{"compound": "wurtzite MgTe", "space_group": "P63mc", "system": "(10-10) surface, 4.0 Å film", "method": "WC", "ionization potential [eV]": 5.85}
{"compound": "cubic Li2AgPb", "space_group": "F-43m, No. 216", "system": "(110)-oriented surface, 9.4 Å film", "method": "DFT (PBEsol)", "mean distance to the nearest neighbour [Å]": 2.761, "distance between the film's outermost nuclei [Å]": 7.767, "shortest distance between two atoms [Å]": 2.712}